First-principles data

GGA-PBEsol run on tetragonal Mn₂B [I4/mcm, #140], O-on-B substitution (O_B), 25% O doping finished: electronic density of states near the Fermi level (within about 0.4 eV) = 1.029 states/eV per atom
HISS run on trigonal Nb₂Pt₂S₇Br [P3m1, #156], middle dopant pair (remark: doubtful: the average over energy may be far from the value at the Fermi level itself, and can even change the other way) finished: electronic density of states near the Fermi level (within about 0.4 eV) = 0.278 states/eV per atom